Simulation summary

Crystal; Symmetry; Functional; DOS effective mass md* of the conduction band [mₑ]; CB effective density of states at 300 K [cm^-3]; Energy separation between the two lowest conduction bands [eV]; Effective mass of holes [mₑ]; Effective hole mass for density of states calculations [mₑ]; Effective density of states for holes at T = 300 K [cm^-3]
BiCuS₂; Pm, monoclinic; DFT-r2SCAN; 0.75; 1.6e+19; 1.33; 0.81; 1.8; 5.8e+19